silicon vacancy near the interface of SiO₂ with the two polar faces of 4H-SiC in model 4, within the 4H-SiC layer, 6.4 Å from its C-polar (000-1) face adjoining SiO₂ at interface 2, site bonded to 4 C by HSE06 hybrid DFT (remark: one site in one model; this method missed its lab check) → C-13 isotropic hyperfine constant (A_iso) on the maximum-spin atom, charge state -1 47.3 MHz
a C dangling bond (backed by three C) near the interface of SiO2 on diamond(111), 0.9 Å into the diamond from interface 1 by HSE06 hybrid DFT (remark: one site in one model; this method missed its lab check) → C-13 isotropic hyperfine constant (A_iso) on the maximum-spin atom, charge state 0 223.6 MHz